Simulation summary

amorphous InGaZnO4, In atom (neighbours O at 2.00, 2.05, 2.09 and 2.21 Å; nearest metal Zn at 2.96 Å; 2.36 Å from the defect) at an O vacancy (charge +2; the missing O was bonded to 3 In and 1 Zn; nearest metals In at 2.2 Å, Zn at 2.3 Å, In at 2.4 Å, In at 2.6 Å and Ga at 3.1 Å)
functional: HSE06 on r2SCAN geometries
remark: such values missed their lab check, which had only other elements; a learned potential made the glass
¹¹⁵In C_Q: -420 MHz
quadrupolar asymmetry parameter ηQ: 0.64